DFT results

We ran r2SCAN with HSE06 band edges on Tb_Zn in Zn2Si2SbAs3 [No. 5] and found that its number of unpaired electrons outside 4f shells in charge state +1 is 0.00, its number of unpaired electrons outside 4f shells in charge state 0 is 1 and its number of unpaired electrons outside 4f shells in charge state -1 is 0.00.